DFT results

wurtzite AlN in P6₃mc, #186, Ti-C pair (Ti_Al–C_N), charge -1, spin 1/2, about Cs symmetry, nucleus: N with 3 Al at 1.85 to 1.86 Å and 1 Ti at 2.10 Å, 2.1 Å from the atom with the most spin by DD-PBE0 on HSE06 geometries => a_iso(¹⁴N) -3.26 MHz, nitrogen-14 anisotropic hyperfine parameter (A∥ − a)/2 1.43 MHz, quadrupolar coupling constant CQ for nitrogen-14 0.37 MHz, atomic spin population (Voronoi partitioning) 0.037 electrons
α-GaN, Ge-Ca pair (Ge_Ga–Ca_Ga), charge +1, spin 1/2, about C1 symmetry, nucleus: N with 4 Ga at 1.92 to 1.96 Å, 2.88 Å from the atom with the most spin by DD-PBE0 on HSE06 geometries => a_iso(¹⁴N) 3.52 MHz, nitrogen-14 anisotropic hyperfine parameter (A∥ − a)/2 3.68 MHz, quadrupolar coupling constant CQ for nitrogen-14 0.31 MHz, atomic spin population (Voronoi partitioning) 0.066 electrons
h-BN in P6₃/mmc, #194, Be-Al pair (Be_B–Al_B), at the measured lattice, charge 0, spin 1/2, about C1 symmetry, nucleus: N with 2 B at 1.41 Å and 1 Be at 1.55 Å, 2.55 Å from the atom with the most spin by r2SCAN on HSE06 geometries (remark: in a test radical the isotropic part was over 25% off the all-electron value) => a_iso(¹⁴N) 9.42 MHz, nitrogen-14 anisotropic hyperfine parameter (A∥ − a)/2 4.17 MHz